DFT results

K2RbOCl [P4/mbm] by SevenNet-l3i5 (machine-learned potential) → heat of formation -1.39 eV atom⁻¹
L21 Ni2MnSb by OFR2 → heat of formation -0.13 eV atom⁻¹
Ba2H2O2ClBr [P3m1] by r2SCAN → heat of formation -2.29 eV atom⁻¹
Zn2MgSr [R3m] by HSE06 (remark: doubtful: it includes the strain energy of another functional's geometry) → heat of formation -0.12 eV atom⁻¹
Zn3HgSSeTe2 [Cm] by PBEsol → heat of formation -0.43 eV atom⁻¹
AlV [Cmmm] by LDA (remark: doubtful: it includes the strain energy of another functional's geometry) → heat of formation -0.20 eV atom⁻¹
Al2GaAs2Sb [I-4m2] by PET-OMat-S (machine-learned potential) → heat of formation -0.29 eV atom⁻¹
Pb2La2SO3Cl2 [Pm] by SevenNet-0+D3(BJ) (machine-learned potential) → heat of formation -2.17 eV atom⁻¹